When vacancy-compensated Y-doped Pca2₁ Hf0.5Zr0.5O2, Y on 12.5% of cation sites and vacancies on 3.12% of O sites ((001) film, -2% biaxial strain, one Hf14Zr14Y4O62 SQS) is calculated with r2SCAN+rVV10, the CN_eff(Y) is 6.8, the average bond distance of Y to its bonded neighbors is 2.270 Å, the CN_eff(Hf) is 6.5, the average bond distance of Hf to its bonded neighbors is 2.107 Å, the CN_eff(Zr) is 6.6 and the average bond distance of Zr to its bonded neighbors is 2.129 Å.

We ran r2SCAN+rVV10 on the tetragonal P42/nmc phase of ZrO2 with Y (12.5% of cation sites) and Ce (6.25% of cation sites), charge-balanced by vacancies on 3.12% of the O sublattice (relaxed lattice parameters and positions (zero stress), one Zr26Y4Ce2O62 SQS, no configurational averaging) and found that its CN_eff(Y) is 7.4, its average bond distance of Y to its bonded neighbors is 2.316 Å, its CN_eff(Zr) is 6.7, its average bond distance of Zr to its bonded neighbors is 2.156 Å, its CN_eff(Ce) is 7.7 and its average bond distance of Ce to its bonded neighbors is 2.309 Å.

When P42/nmc tetragonal HfO2 containing 3.12% yttrium and 3.12% tantalum on the metal sites (relaxed lattice parameters and positions (zero stress), one Hf30YTaO64 SQS, no configurational averaging) is calculated with r2SCAN+rVV10, the CN_eff(Y) is 7.6, the average bond distance of Y to its bonded neighbors is 2.295 Å, the CN_eff(Hf) is 6.6, the average bond distance of Hf to its bonded neighbors is 2.136 Å, the CN_eff(Ta) is 4.9 and the average bond distance of Ta to its bonded neighbors is 1.960 Å.

When Y-doped monoclinic ZrO2 (P21/c) with Y on 6.25% of cation sites and charge-compensating vacancies on 1.56% of O sites (coherent with the (111) plane of the polar phase at +3% biaxial strain, in its own most stable orientation, one SQS supercell (Zr30Y2O63)) is calculated with r2SCAN+rVV10, the CN_eff(Y) is 6.8, the average bond distance of Y to its bonded neighbors is 2.273 Å, the CN_eff(Zr) is 6.6, the average bond distance of Zr to its bonded neighbors is 2.140 Å, the CN_eff(O) is 3.4 and the average bond distance of O to its bonded neighbors is 2.143 Å.

We ran r2SCAN+rVV10 on P42/nmc tetragonal HfO2 containing 6.25% yttrium and 6.25% tantalum on the metal sites (relaxed lattice parameters and positions (zero stress), one Hf28Y2Ta2O64 SQS, no configurational averaging) (remark: the tetragonal cell is distorted, and is tetragonal only on average) and found that its CN_eff(Y) is 7.7, its average bond distance of Y to its bonded neighbors is 2.308 Å, its CN_eff(Hf) is 6.6, its average bond distance of Hf to its bonded neighbors is 2.134 Å, its CN_eff(Ta) is 5.3 and its average bond distance of Ta to its bonded neighbors is 1.972 Å.

We ran r2SCAN+rVV10 on TiO2 (anatase, 8 f.u.) with Ti partially replaced by 1 Y and 1 Sb (lowest in energy of the arrangements tried, cell shape and volume relaxed, space group P1) (remark: not checked against measurements) and found that its CN_eff(Y) is 5.8, its maximum Y displacement from the ideal position is 0.09 Å, its average length of the bonds to antimony is 1.970 Å, its minimum Sb bond distance d_min is 1.932 Å, its CN_eff(Sb) is 6 and its maximum Sb displacement from the ideal position is 0.13 Å.

When the anatase polymorph of TiO2 doped substitutionally with 1 Y (for Ti) and interstitially with 1 H per 8 formula units (lowest in energy of the arrangements tried, cell shape and volume relaxed, space group P1) is calculated with r2SCAN+rVV10 (remark: not checked against measurements), the CN_eff(Y) is 5.8, the maximum Y displacement from the ideal position is 0.06 Å, the maximum O displacement from the ideal position is 0.79 Å, the average length of the bonds to hydrogen is 0.972 Å, the minimum H bond distance d_min is 0.972 Å and the CN_eff(H) is 1.

When tetragonal (P42/nmc) Hf0.5Zr0.5O2 with Y on 6.25% of the cation sites, compensating vacancies on 1.56% of the O sites and uncompensated vacancies on 1.56% of the O sites (stress-free, one quasi-random Hf15Zr15Y2O62 cell) is calculated with r2SCAN+rVV10, the CN_eff(Y) is 7.7, the average bond distance of Y to its bonded neighbors is 2.316 Å, the CN_eff(Hf) is 6.6, the average bond distance of Hf to its bonded neighbors is 2.136 Å, the CN_eff(Zr) is 6.7 and the average bond distance of Zr to its bonded neighbors is 2.162 Å.

When Y-doped monoclinic Hf0.5Zr0.5O2 (P21/c) with Y on 6.25% of cation sites and charge-compensating vacancies on 1.56% of O sites (relaxed lattice parameters and positions (zero stress), one Hf15Zr15Y2O63 SQS, no configurational averaging) is calculated with r2SCAN+rVV10, the CN_eff(Y) is 6.8, the average bond distance of Y to its bonded neighbors is 2.266 Å, the CN_eff(Hf) is 6.6, the average bond distance of Hf to its bonded neighbors is 2.123 Å, the CN_eff(Zr) is 6.6 and the average bond distance of Zr to its bonded neighbors is 2.138 Å.

When the tetragonal P42/nmc phase of Hf0.5Zr0.5O2 with La (6.25% of cation sites) and Y (6.25% of cation sites), charge-balanced by vacancies on 3.12% of the O sublattice (relaxed lattice parameters and positions (zero stress), one Hf14Zr14La2Y2O62 SQS, no configurational averaging) is calculated with r2SCAN+rVV10, the CN_eff(Y) is 7.6, the average bond distance of Y to its bonded neighbors is 2.327 Å, the CN_eff(O) is 3.4 and the average bond distance of O to its bonded neighbors is 2.168 Å.

When dual cation-doped m-Hf0.5Zr0.5O2 (P21/c) with Y on 6.25% and Gd on 6.25% of cation sites and charge-compensating vacancies on 3.12% of O sites (relaxed lattice parameters and positions (zero stress), one Hf14Zr14Y2Gd2O62 SQS, no configurational averaging) is calculated with r2SCAN+rVV10, the CN_eff(Y) is 6.7, the average bond distance of Y to its bonded neighbors is 2.278 Å, the CN_eff(Hf) is 6.5, the average bond distance of Hf to its bonded neighbors is 2.120 Å, the CN_eff(Zr) is 6.5 and the average bond distance of Zr to its bonded neighbors is 2.137 Å.

When Y,Ge-codoped polar orthorhombic (Pca2_1) ZrO2 with Y on 12.5% and Ge on 6.25% of the cation sites and compensating vacancies on 3.12% of the O sites (relaxed lattice parameters and positions (zero stress), one Zr26Y4Ge2O62 SQS, no configurational averaging) is calculated with r2SCAN+rVV10 (remark: the polar phase is strongly distorted), the CN_eff(Y) is 6.9, the average bond distance of Y to its bonded neighbors is 2.286 Å, the CN_eff(Zr) is 6.4, the average bond distance of Zr to its bonded neighbors is 2.136 Å, the CN_eff(Ge) is 4.4 and the average bond distance of Ge to its bonded neighbors is 1.826 Å.

When polar orthorhombic (Pca21) Hf0.5Zr0.5O2 with Y on 6.25% of the cation sites and compensating vacancies on 1.56% of the O sites ((111) film at +1% biaxial strain, one quasi-random Hf15Zr15Y2O63 cell) is calculated with r2SCAN+rVV10, the CN_eff(Y) is 6.4, the average bond distance of Y to its bonded neighbors is 2.266 Å, the CN_eff(Hf) is 6.7, the average bond distance of Hf to its bonded neighbors is 2.137 Å, the CN_eff(Zr) is 6.6 and the average bond distance of Zr to its bonded neighbors is 2.147 Å.

We ran r2SCAN+rVV10 on perovskite-phase SrTiO3 with Y occupying 4 of the Sr sites and Al occupying 4 of the Ti sites in 8 formula units (P1, one SQS, σij = 0) (remark: not checked against measurements) and found that its CN_eff(Y) is 8.3, its maximum Y displacement from the ideal position is 0.26 Å, its average length of the bonds to titanium is 1.945 Å, its minimum Ti bond distance d_min is 1.899 Å, its CN_eff(Ti) is 6 and its maximum Ti displacement from the ideal position is 0.03 Å.

When polar orthorhombic Hf0.5Zr0.5O2 doped with 6.25% Y (cation-site basis) with both compensating (1.56%) and uncompensated (3.12%) vacancies on the O sites (relaxed lattice parameters and positions (zero stress), one Hf15Zr15Y2O61 SQS, no configurational averaging) is calculated with r2SCAN+rVV10, the CN_eff(Y) is 6.3, the average bond distance of Y to its bonded neighbors is 2.255 Å, the CN_eff(Hf) is 6.5, the average bond distance of Hf to its bonded neighbors is 2.128 Å, the CN_eff(Zr) is 6.3 and the average bond distance of Zr to its bonded neighbors is 2.138 Å.

When BaTiO3 perovskite with 2 Y on Ba sites and 1 barium vacancy per 8 f.u. (lowest-energy config. found, stress = 0, SG P4mm) is calculated with r2SCAN+rVV10 (remark: not checked against measurements; functionals give different forms of the perovskite cell), the CN_eff(Y) is 7.7, the maximum Y displacement from the ideal position is 0.89 Å, the average length of the bonds to titanium is 1.907 Å, the minimum Ti bond distance d_min is 1.787 Å, the CN_eff(Ti) is 4.7 and the maximum Ti displacement from the ideal position is 0.36 Å.